Calculated properties

Formula	Space group	Method	Calculated Eg (direct) [eV]
HCdSeCl	P6₃mc	GW (G0W0 from PBE)	3.052